Simulation summary

LiNaNbO6Ta [R3] by GGA-PBE (remark: doubtful: it includes the strain energy of another functional's geometry) → energy of mixing from NaLiTa2O6 and NaLiNb2O6 in the R3 structure 2.400 meV/atom